Calculated properties

Within r2SCAN with a full core hole, an O atom (of a hydroxyl; neighbours Zn at 2.05 Å (which has 4 O), Zn at 2.06 Å (4 O), Zn at 2.09 Å (4 O); H at 1.005 Å; 1.0 Å from the defect) at interstitial H (charge +1; as a hydroxyl; nearest metals Zn at 2.3 Å, Zn at 2.4 Å, Zn at 2.8 Å, Zn at 2.9 Å and In at 2.9 Å) in a-In–Ga–Zn–O with cation ratio In:Ga:Zn = 1:3:6 (1 eV broadening, energy scale calibrated to ZnO's measured peak) (remark: such values missed their lab check; a learned potential made the glass) is found to have a photon energy at which the O K-edge absorption cross section first reaches 0.25 Mb of 533.49 eV, an absorption-weighted mean photon energy ⟨E⟩ at the O K edge from 528 to 548 eV of 539.48 eV, a 1st peak energy in O K-XANES (of 3 peaks) of 537.1 eV, an absorption peak position E_peak at the O K edge (peak 2 of 3) of 539.2 eV and an energy of the 3rd of 3 absorption maxima at the oxygen K edge of 546.1 eV. Within harmonic transition-state theory on RPBE//rev-vdW-DF2, the loss of one O atom from adsorbed MoOCl3 to the Mo(110) surface, leaving MoCl3* and O*, at a chlorine precoverage of 8.0 atoms per nm² (1.12 nm² cell) (remark: the layer rearranges into a higher form than its reference, and a lower one may exist; may be too fast, as any rise to the separated fragments isn't counted) is found to have a log10(sr) at 300 °C, with sr the reactive sticking coefficient without blocking by the layer of -30.5. Within PBE0-D3(BJ)/SMD//B3LYP-D4, oxalic acid cleavage of the Zr-O bond in Zr(OH)3-OZr(OH)3, a cluster model of ZrO2, in aqueous solution (3 further explicit waters, etchant at 1 mol/L, a path on which the metal first binds the new group) (remark: this method missed its lab check; the change with temperature is unreliable; the metal has fewer neighbors than in many solids, so may react far more easily than its film; the metal may hold too few waters; ωB97M-V's barriers on metals are below measured ones; forms with a further bridge, which can be much lower, were left out) is found to have a log10 of the Eyring rate constant per bond (s⁻¹) at 80 °C and 1 M etchant of 5.4. Sc,V-codoped polar orthorhombic Hf0.5Zr0.5O2 (Pca2₁) with 9.38% Sc and 9.38% V on the cation sites (stress-free, one quasi-random Hf13Zr13Sc3V3O64 cell, single domain, axis 1 the long one and 3 along the polarization as counted from fluorite) was studied in r2SCAN+rVV10 (remark: not checked against measurements; uncertain, as one strain is very soft), where its piezoelectric modulus d31 equals -4.7 pm/V, its piezoelectric modulus d32 equals -0.6 pm/V, its piezoelectric modulus d15 equals -30.9 pm/V and its piezoelectric modulus d24 equals -10.0 pm/V. Within HSE06, a substitutional Y impurity at the Al site next to a substitutional Zn impurity at the Al site in 2H-AlN (charge +1, spin 1, about C1 symmetry, nucleus: Y with 5 N at 2.14 to 2.86 Å, part of the defect, 2.18 Å from the atom with the most spin) (remark: the isotropic part lacks core polarization) is found to have an isotropic part of the ⁸⁹Y hyperfine tensor of -11.4 MHz and an anisotropic ⁸⁹Y hyperfine parameter b (A∥ = a + 2b) of -5.59 MHz. B substituting for Si at the Σ3 (112)[1-10] symmetric tilt grain boundary in diamond-cubic Si (charge 0, one solute atom per 1.45 nm²) was studied in r2SCAN (remark: not checked against measurements; its zero is rough, as the thin grains aren't like the bulk; a carrier is delocalized, so it depends on the cell's size), where its impurity segregation energy from substitutional solution in bulk silicon, energetically most favourable site (negative if bound) equals -0.21 eV. Within r2SCAN + harmonic transition-state theory, a regular O atom near the interface of GeO2 on Ge(001) (0.6 Å into the amorphous GeO2 from interface 1, total charge +1, reaction: H in a bond of the channel → H on the interface's O) (remark: one path at one site in one model; an end point may not be fully relaxed; more than one step, with one saddle converged; only H's modes are counted; no tunnelling; not checked against measurements) is found to have a KIE (kH/kD) of the reverse reaction at 125 °C of 4.9 and a KIE (kH/kD) of the reverse reaction at 400 °C of 2.5. In on Ga's site in Ga7AlAs8 (F-43m) (an ordered alloy, on the 24g site with 4 As neighbours at a mean 2.46 Å) was studied in HSE06, where its nearest-neighbour In–As distance, charge state 0 equals 2.58 Å and its displacement of In from the lattice site in charge state 0 equals 0.02 Å. Within r2SCAN-D4//ωB97X-D3(BJ), the gas-phase abstraction Sc(acac)3 + CH3 → Sc(CH3C(O)CHC(CH2)O)(acac)2 + CH4 (acac: acetylacetonate) (remark: the same calculation in ωB97M-V missed its lab check on transition metals' reaction enthalpies) is found to have a molar reaction enthalpy ΔrH at T = 298 K of -48.2 kJ mol⁻¹. The V_C–O complex in cubic NbC (Fm-3m, no. 225) was studied in r2SCAN+rVV10 on rescaled r2SCAN geometries (remark: not checked against measurements), where its log₁₀ cv for 50% O trapping at 100 °C (cv in vacancies per host atom) equals -61.8, its log₁₀ cv for 50% O trapping at 400 °C (cv in vacancies per host atom) equals -33.8 and its log₁₀ cv for 50% O trapping at 800 °C (cv in vacancies per host atom) equals -20.7. Within CCSD(T)//ωB97X-D3(BJ), the bimolecular gas-phase insertion step GeH2 + SiH2I2 → GeH2ISiH2I is found to have a molar reaction enthalpy ΔrH at T = 298 K of -186.0 kJ mol⁻¹. Within r2SCAN+rVV10, the ligand transfer F* + Al(C2H5)3 → C2H5* + AlF(C2H5)2, which hands C2H5 to a top In atom (originally bonded to 6 F) on InF3(01-12) (1.17 nm² cell) (remark: not checked against measurements) is found to have an adsorption energy before reaction (negative if bound) of -2.32 eV, a reaction energy from the separated reactants to the separated products of -0.57 eV, a ΔE from separated reactants to adsorbed products, prior to desorption of -2.33 eV, a desorption energy (E_des) of the gas-phase product of 1.76 eV and an overall reaction energy for the lowest-energy surface structure found, separated reactants to separated products of -0.73 eV. One impact of a neutral 25 eV Ar atom on β-Si3N4(0001) with 6.0 NH2/nm² and 6.0 NH/nm² after substituting F for 6.0 NH2/nm² (incident along the normal, on a line that passes 0.14 Å from H 0.7 Å above the top and 0.53 Å from N 0.2 Å below the top, slab at 0 K, depths below the host's highest atom, negative above it) was studied in r2SCAN molecular dynamics (remark: one trajectory, not a mean), where its distance of the incident particle from the nearest target atom 1.2 fs into the simulation equals 2.95 Å, its distance of the incident particle from the nearest target atom 7.1 fs into the simulation equals 2.30 Å, its distance of the incident particle from the nearest target atom 13 fs into the simulation equals 1.69 Å, its distance of the incident particle from the nearest target atom 20 fs into the simulation equals 1.42 Å, its distance of the incident particle from the nearest target atom 27.8 fs into the simulation equals 1.56 Å and its distance of the incident particle from the nearest target atom 28.5 fs into the simulation equals 1.50 Å. Within r2SCAN ΔSCF on r2SCAN+rVV10 geometries, a surface Si atom (bonded to 3 O and F, and to O of the adsorbate; 1.3 Å below the adsorbate-free surface's top heavy atom) beside intact adsorbed Hf(MeCp)2Me(OMe) on amorphous SiO2 bearing 4.1 fluorine atoms per square nanometer (coverage 0.69 per nm²) (remark: its lab check passed, but had no case like this; one small patch, and a learned potential made the glass; the surface is metastable, as it has a lower form; partly dissociated, with a bond stretched by over 18%) is found to have a binding energy Eb of the silicon 2p3/2 level with respect to the vacuum level of the surface without adsorbates (calibrated to one measured line) of 109.36 eV, a binding energy offset of the silicon 2p3/2 photoemission peak from the substrate's own peak of -0.15 eV, a Si 2p3/2 initial-state shift vs. the substrate line of 0.15 eV and a screening component of the substrate-referenced silicon 2p3/2 binding-energy shift of -0.30 eV. InGaZnO4 (space group R3m) doped with 1.4×10²¹ cm⁻³ Te on 11.1% of the Ga sites (crystal with Ga and Zn in separate layers, periodic array of neutral dopants, at the undoped r2SCAN lattice, site symmetry m, no spin-orbit coupling) was studied in HSE06 on r2SCAN geometries (remark: not checked against measurements; another form is close in energy, and other methods may prefer it), where its net magnetic moment per dopant equals 1 Bohr magnetons, its magnetic moment of the tellurium atom equals 0.51 Bohr magnetons and its magnetic moment on the ligands of Te equals 0.25 Bohr magnetons. Within r2SCAN, a substitutional Be impurity at the Ga site next to a substitutional S impurity at the O site in monoclinic Ga2O3 (charge +3, on the O site with 4 Ga at 1.87 to 2.07 Å and the Ga site with 6 O at 1.94 to 2.07 Å, atom: S with 2 O at 1.58 to 1.59 Å, 1 Be at 2.12 Å and 1 Ga at 2.48 Å, part of the defect) is found to have a ground-state Bader charge of S of 1.19 e.